CoPt3Ni2Si3 (I-4m2) was studied in AM05, where its average DOS within approximately ±0.2 eV of the Fermi level equals 0.757 states/eV per atom, its spin polarization around the Fermi energy equals -5.13 % and its highest spin magnetic moment among all atomic sites equals 0.221 μ_B.

Experiment gives RbCl (Fm-3m) a band gap of 8.2 eV (rocksalt, 80 K, direct, Γ15(3/2)-Γ1 interband threshold, optical absorption). Within r²SCAN+D3(BJ), rock-salt rubidium chloride (Fm-3m, No. 225) is found to have a computed lowest direct bandgap of 5.649 eV.

Within PBE+U, Gd$_{2}$Tl$_{2}$SbBi$_{3}$ (P6/mmm, No. 191) is found to have a volume of 31.8 Å^3/atom.

Experiment gives CoSi2 (Fm-3m) a = 5.356 Å (CaF2 structure, 298 K) and a density of 4.9 g/cm³ (300 K). Within PBE, fluorite-type cobalt disilicide is found to have a lattice parameter a of 5.358 angstrom, a crystal density of 4.971 g/cm³ and a nearest-neighbor distance averaged over all atoms of 2.320 angstrom.